DFT results

amorphous In-Ga-Zn-O (In:Ga:Zn = 1:3:6), O atom (bonded to 4 Zn at 1.94 to 2.05 Å), pristine structure from quench run 3 / r2SCAN with semicore states (remark: such values missed their lab check; a learned potential made the glass) / ¹⁷O quadrupolar coupling constant C_Q: -2.79 MHz
gas-phase dissociative ionization e⁻ + BBr3(OMe2) → BBr2(OMe2)⁺ + Br + 2 e⁻ / CCSD(T)//ωB97X-D3(BJ) (remark: not checked against measurements) / 0 K thermochemical limit for the reaction: 9.38 eV
gaseous SnCl3(OiPr), name: trichloro(isopropoxo)tin / ωB97M-V//ωB97X-D3(BJ) (remark: not checked against measurements) / IP_vert: 10.47 eV / electron affinity (vertical): 0.80 eV / AEA: 2.22 eV / anion VDE: 3.57 eV
the reaction CHNH2* → CNH2* + H* on Al-terminated θ-CuAl2(001) / optB88-vdW//rev-vdW-DF2 (remark: the same calculation in rev-vdW-DF2 missed its lab check) / transition-state energy relative to the adsorbed reactant: 1.69 eV
InMe3 adsorbed on bare α-MoO3(010), adsorbed as the whole molecule, 0.77 per square nanometre / r2SCAN+rVV10 (remark: the gap nearly closes, so it's sensitive to the cell and method; at best metastable, as a reacted form is lower in r2SCAN+rVV10) / Q_Bader(adsorbate), net: 0.26 e / change in vacuum level on adsorption: -0.42 eV
single Ga atom on suspended single-layer 1T-PtS2 with one V_S in the top face / HSE06+rVV10 on r2SCAN+rVV10 geometries (remark: the same calculation in r2SCAN+rVV10 missed its lab check; may not be converged) / energy of the transition state for crossing the sheet, with the free atom as zero: -1.52 eV / saddle-point energy for permeation through the sheet, relative to an adatom on the pristine sheet: 0.21 eV
initially bare anatase TiO2(101), after adsorbing 0.9 HF per nm², 1.16 nm² cell / r2SCAN+rVV10 / Ev of the slab relative to E_vac: -7.83 eV / conduction band edge position of the slab vs. vacuum: -5.08 eV
TiN(100) (clean surface), reaction Ru(tmm)(CO)3 → Ru(tmm)(CO)2* + CO* (Ru(tmm)(CO)3 = tricarbonyl(trimethylenemethane)ruthenium) at a full inhibitor layer of HCOOH (bound by HCOOH → CHO2* + ½ H2; 5.6 per nm²), in-plane cell area 1.78 nm² / rev-vdW-DF2//r2SCAN+rVV10 (remark: not checked against measurements; a product has no bond to the surface, and might desorb) / reaction energy before product desorption, relative to the separated reactants: 1.33 eV
non-crystalline HfO2 with 6.7 surface OH groups per square nanometer, reaction HfCl4 → HfCl3* + Cl*, in-plane cell area 1.19 nm² / optB88-vdW//r2SCAN+rVV10 (remark: r2SCAN+rVV10 missed its lab check on barriers; one patch of a glass that a learned potential made) / ETS − EIS, with the adsorbed state as initial state (IS): 0.59 eV / transition-state energy relative to the separated reactants: -2.00 eV
HF2⁻-mediated Si–O bond scission in the SiO2 model cluster Si(OH)3-OSiH3 in water, 1 further explicit water, etchant at 1 mol/L, associative path / PBE0-D3(BJ)/SMD//B3LYP-D4 (remark: this method missed its lab check; with so few waters the separated reactants lie too high, so the etchant seems too reactive) / Gibbs free energy barrier at 25 °C (largest rise from the reactants or any preceding minimum): 44.3 kJ mol⁻¹ / decadic logarithm of the Eyring–Polanyi rate per bond in s⁻¹ at 25 °C with etchant at 1 mol dm⁻³: 5.0
the aqueous cleavage of the Si-H bond of SiH2(SiH3)-H (a cluster model of silicon) by HF2⁻, 3 further explicit waters, etchant at 1 mol/L, associative path / r2SCAN-D4/SMD//B3LYP-D4 (remark: this method missed its lab check) / Gibbs free energy barrier at 25 °C (largest rise from the reactants or any preceding minimum): 62.3 kJ mol⁻¹ / decadic logarithm of the Eyring–Polanyi rate per bond in s⁻¹ at 25 °C with etchant at 1 mol dm⁻³: 1.9
gas-phase dissociative electron attachment e⁻ + i-C3F7OCH3 → CF3CF(O)CF3⁻ + CH3, parent molecule: heptafluoroisopropyl methyl ether / PBE0-D3(BJ)//ωB97X-D3(BJ) (remark: not checked against measurements) / 0 K thermochemical limit for the reaction: -0.58 eV